hydrogen interstitial near the heterointerface of an amorphous Al2O3 film on amorphous SiO2, site in a-SiO2 at 0.7 Å from interface no. 1, bound to 1 O in the +1 state and to 2 Al in the -1 state by HSE06 (remark: one site in one model; a metastable level; its depth differs with its charge; this method missed its lab check; includes rebonding) => vertical level above valence band of amorphous Al2O3 (charge 0 to -1) 5.20 eV, relaxation energy after the vertical transition (charge 0 to -1) 3.16 eV, mass-weighted displacement ΔQ between the charge states (0/-1) 11.8 amu^½ Å